Simulation summary

DFT (PBEsol) run on W substituting for Ni at the Σ9 (221)[1-10] symmetric tilt grain boundary in CsCl-type NiAl, 1.35 solute atoms per nm² (remark: not checked against measurements; a lower structure may exist) finished: lowest segregation energy relative to the same kind of site in bulk NiAl (negative if bound) = -0.72 eV